La5InTe8 [I-4] | r2SCAN+rVV10 and r2SCAN | C11 96.9 GPa | C12 24.0 GPa | C13 27.0 GPa | C33 103 GPa | C44 22.3 GPa | C66 18.8 GPa
CoGaAlO₄ [P4₁, #76] | r2SCAN+U and HSE06 | C11 371 GPa | C12 117 GPa | C13 166 GPa | C33 296 GPa | C44 128 GPa | C66 76.9 GPa
Ca₂W₃O₈ [Cm, #8] | r2SCAN+U | C46 8.8 GPa
AgAsO₂ [C2, #5] | DFT (r2SCAN) | C11 80.4 GPa | C12 36.9 GPa | C13 41.2 GPa | C22 72.5 GPa | C23 30.5 GPa | C33 74.8 GPa
ZnIn₂TiO₆ [R3, #146] | DFT (r2SCAN) | C11 269 GPa | C12 129 GPa | C13 63.8 GPa | C33 171 GPa | C44 44.9 GPa | C14 22.0 GPa
Zr₂Ni₂InBi [I4̄2d, #122] | DFT (r2SCAN) | C11 235 GPa | C12 66.2 GPa | C13 65.5 GPa | C33 228 GPa | C44 63.0 GPa | C66 63.4 GPa
AuAsS [Pca2₁, #29] | r2SCAN+rVV10 and r2SCAN | C11 36.4 GPa | C12 23.2 GPa | C13 31.2 GPa | C22 179 GPa | C23 26.4 GPa | C33 145 GPa
ZrP₂Se₆ [R3, #146] | r2SCAN+rVV10 and r2SCAN | C11 52.3 GPa | C12 17.5 GPa | C13 2.3 GPa | C33 25.6 GPa | C44 7.9 GPa | C14 -0.4 GPa